Computed values

Q: What does r2SCAN meta-GGA give for a Ga atom (bonded to 4 O at 1.80 to 1.84 Å) in amorphous Ga-Zn oxide (Ga:Zn = 1:1) (defect-free, quenched sample 8) (remark: such values missed their lab check; a learned potential made the glass)?
A: The nuclear quadrupole coupling constant C_Q of ⁷¹Ga is -7.7 MHz and the η_Q is 0.84.

Task: estimate the transition-state theory on HSE06-D3(BJ)//r2SCAN+rVV10 result for the reaction O-InMe2* + MeOH → O-InMe(OMe)* + CH4 (co-reactant's ligand exchange; following O-H* + InMe3 → O-InMe2* + CH4; the grafted In is bonded to one O and one OH of the surface) on α-cristobalite SiO2(101) surface with 4.9 single silanol groups/nm² (1.63 nm² cell) (remark: r2SCAN+rVV10 missed its lab check on barriers).
Answer: decadic logarithm of the unimolecular rate constant (s⁻¹) for reaction of the adsorbed complex at 100 °C -3.3, decadic logarithm of the unimolecular rate constant (s⁻¹) for reaction of the adsorbed complex at 200 °C 0.0, decadic logarithm of the unimolecular rate constant (s⁻¹) for reaction of the adsorbed complex at 300 °C 2.1 and decadic logarithm of the unimolecular rate constant (s⁻¹) for reaction of the adsorbed complex at 400 °C 3.6

Q: What does HSE06 on r2SCAN+rVV10 geometries give for (Ca, Hf)-codoped w-AlN with Ca on 16.7% and Hf on 16.7% of cation sites ((0001) film at -1% biaxial strain, one quasi-random Al32Ca8Hf8N48 cell, lowest unconstrained path found for polarization reversal in 48 formula units) (remark: not checked against measurements)?
A: The ferroelectric switching barrier is 37.6 meV per formula unit.

Task: estimate the RPBE//rev-vdW-DF2 result for H atom transfer from adsorbed SiHBr3 to the Si-terminated Mo5Si3(110) surface, leaving SiBr3* (remark: not checked against measurements).
Answer: reaction energy E_rxn, non-interacting separate adsorbates -0.57 eV

Task: estimate the r2SCAN meta-GGA result for an O atom (bonded to 1 Ga and 3 Zn; 3.79 Å from the defect) at interstitial H (charge -1; as a hydroxyl; nearest metals Zn at 2.3 Å, Zn at 2.4 Å, Zn at 2.6 Å, Zn at 2.7 Å and Ga at 3.0 Å) in a-Ga-Zn-O (cation ratio Ga:Zn = 1:2) (remark: such values missed their lab check; a learned potential made the glass; metals trap two of the electrons, and in HSE06 such forms are almost never as stable as charge +1; includes a lasting rearrangement of the glass).
Answer: ¹⁷O QCC (C_Q) 1.94 MHz and η_Q 0.73

Task: estimate the HSE06 on r2SCAN geometries result for an In atom (bonded to 6 O; 3.84 Å from the defect) at interstitial H (charge +1; as a hydroxyl; nearest metals Ga at 2.2 Å, Ga at 2.5 Å, In at 2.7 Å, In at 2.8 Å and Ga at 2.8 Å) in a-In-Ga-O (cation ratio In:Ga = 2:1) (remark: such values missed their lab check, which had only other elements; a learned potential made the glass).
Answer: ¹¹⁵In C_Q 202 MHz

Task: estimate the harmonic transition-state theory on r2SCAN+rVV10//rev-vdW-DF2 result for the reaction Sc(CH3)Cp2* → ScCp2* + CH3* on Al/Sc-terminated Al3Sc(111) (remark: the same calculation in rev-vdW-DF2 missed its lab check on barriers).
Answer: 300 °C reverse rate constant per site at unit coverages, log10(k/s⁻¹) 8.5

Q: What does binary-encounter-Bethe (BEB) theory on G0W0 levels//ωB97X-D3(BJ) give for gaseous TiClBr2 (name: dibromochlorotitanium) (remark: not checked against measurements)?
A: The total electron impact ionisation cross-section at 70 eV is 15.1 Å², the total electron impact ionisation cross-section at 100 eV is 14.4 Å², the total electron impact ionisation cross-section at 200 eV is 11.0 Å², the total electron impact ionisation cross-section at 500 eV is 6.30 Å² and the total electron impact ionisation cross-section at 1000 eV is 3.78 Å².

Q: What does HSE06//r2SCAN+rVV10 give for bromine-modified Y2O3(111) (bixbyite, bare starting surface, 3.1 substitutions/nm², each replacing one O with 2 Br) (1.94 nm² cell) (remark: a rebuilt layer, which a real surface needn't reach)?
A: The shift of the vacuum level from the unmodified surface, relative to the potential deep in the slab is 1.63 eV.

Task: estimate the PW6B95-D3(BJ)//ωB97X-D3(BJ) result for the O-atom transfer Ir(CH2CHCH2)(CO)3(g) + N2O(g) → IrO(CH2CHCH2)(CO)3(g) + N2(g) (remark: the same calculation in ωB97M-V missed its lab check on activation energies; a far lower saddle may exist).
Answer: enthalpy change at 298 K from the separated reactants to the singlet activated complex of step 2 of 2 4.2 kJ mol⁻¹

Q: What does r2SCAN meta-GGA give for Ti substituting for Ga at the Ga core of a 30° Shockley partial in gallium(III) arsenide (space group No. 216) (Burgers vector 1/6⟨112⟩, line along ⟨110⟩, glide plane (111), core structure: glide set, with its core atoms paired along the line, one defect per 16.0 Å of line) (remark: this method missed its lab check in Si)?
A: The binding energy to the dislocation in charge state 0 (positive = attractive) is 0.41 eV and the binding energy to the dislocation in charge state +1 (positive = attractive) is 0.55 eV.

Q: What does r2SCAN meta-GGA give for an O atom (bonded to 1 In, 1 Ga and 2 Zn at 1.86 to 2.18 Å) in amorphous In-Ga-Zn oxide (In:Ga:Zn = 5:1:6) (defect-free, quenched sample 5) (remark: such values missed their lab check; a learned potential made the glass)?
A: The ¹⁷O QCC (C_Q) is 3.18 MHz and the η_Q is 0.77.

Q: What does rev-vdW-DF2 give for a single Ti adatom on bare β-Mo2N(001)?
A: The distance to the closest Mo atom at the transition state for the easiest surface hop is 2.31 Å, the h_TS of the easiest hop (zero at the clean surface's outermost atom) is 1.43 Å, the atoms-in-molecules (AIM) charge at the saddle point of the minimum-barrier hop is 0.73 e and the absolute Hirshfeld spin moment of the adatom at the saddle point of the easiest hop is 0.00 Bohr magnetons.

Q: What does PBEsol on HSE06 geometries give for the titanium-hafnium pair (Ti_Al–Hf_Al) in wurtzite aluminum nitride (space group No. 186) (charge +1, spin 1/2, about Cs symmetry, nucleus: Al with 4 N at 1.86 to 1.89 Å, 3.24 Å from the atom with the most spin, mean of 2 alike) (remark: the isotropic part lacks core polarization)?
A: The a_iso(²⁷Al) is 7.12 MHz and the ²⁷Al dipolar hyperfine coupling b (A_∥ = a_iso + 2b) is 0.95 MHz.

Task: estimate the r2SCAN meta-GGA result for an O atom (bonded to 2 Ga and 1 Zn; 3.79 Å from the defect) at an O vacancy with one H 2.2 Å away (charge -1; as H on metal; the missing O was bonded to 2 Ga and 1 Zn; the metals nearest to the vacant site are Ga at 1.2 Å, Zn at 1.9 Å, Ga at 2.4 Å, Ga at 2.7 Å and Zn at 3.1 Å) in a-Ga-Zn-O (cation ratio Ga:Zn = 2:1) (remark: not checked against measurements; a learned potential made the glass; metals trap two of the electrons; without the cell's charged background, about 0.2 eV higher per unit of positive charge; with the core hole its sign may differ).
Answer: initial-state oxygen 1s core-electron binding energy minus its mean value in the film without defects -0.53 eV and initial-state oxygen 1s core-electron binding energy minus that of the same atom without the defect 0.08 eV

Task: estimate the DD-PBE0 on HSE06 geometries result for the silicon-lanthanum pair (Si_Hf–La_Hf) in m-hafnia (charge 0, spin 1/2, about C1 symmetry, nucleus: O with 3 Hf at 2.05 to 2.12 Å, 2.68 Å from the atom with the most spin) (remark: a lower, rearranged state exists).
Answer: isotropic ¹⁷O HFCC -4.86 MHz, ¹⁷O anisotropic hfi parameter (A∥ − a)/2 -3.59 MHz, nuclear quadrupole coupling constant of ¹⁷O -0.70 MHz and spin-up minus spin-down electron count in the atom's Voronoi cell 0.020 electrons